Sr7LaO8 (Fm-3m) / r2SCAN+rVV10 / volume 17 Å³/atom
hexagonal ordered W0.75Mo0.25Se2 (P-6m2) / r2SCAN+rVV10 / volume 21 Å³/atom
tetragonal Li2PbSiTe4(114) (I-42m) / r2SCAN+rVV10 / surface energy 0.4 J/m2
triclinic Ti3Nb3W2O16 (P-1) / rev-vdW-DF2 / volume 11 Å³/atom
tetragonal Mn2NTe (P4/nmm) / r2SCAN / volume 19 Å³/atom
monoclinic ordered Cd0.5Zn0.5P2 (C2) / HSEsol (remark: without LO-TO splitting) / highest zone-center phonon frequency 496 cm-1
CdZnS2 (I-42d) / r2SCAN+rVV10 / bulk modulus 72 GPa
orthorhombic Fe7Te6 (Cmm2) / r2SCAN / formation energy -0.1 eV/atom
tetragonal NbBO4 (I41/amd) / r2SCAN+rVV10 / net magnetic moment 0.0 μB/atom
tetragonal Hg2GeSe4 (I-4) / an optimally tuned hybrid (PBE-based) / tuned share of exact exchange at short range 25.4 % / spread of the Wannier function that it's tuned on 3.93 Å²
rhombohedral perovskite CsGeCl3, wavelength: 430, thickness: 500, diameter: 20, bias: 1.2, gap: HSE06, bands: semilocal / HSE06, with r2SCAN's spin-orbit correction / computed band gap in the photodiode 2.34 eV
monoclinic TiNbVO6 (Cm) / r2SCAN / volume 11 Å³/atom
rhombohedral LaB3O6 (R3), temperature: 300 / r2SCAN / lattice thermal conductivity along c at 300 K by the Boltzmann equation in r2SCAN 16.88 W/(m K)
half-Heusler NaMgP / r2SCAN / shear modulus 34 GPa / Young's modulus 82 GPa
hexagonal LaP (P63/mmc), temperature: 900, bands: hse06, carriers: electrons, doping: 19 / strained cells' stresses (r2SCAN) / longitudinal modulus, as AMSET was given it 133 GPa
LiMoOCl2F3 (C2/m) / HSE06 / computed least direct gap 2.59 eV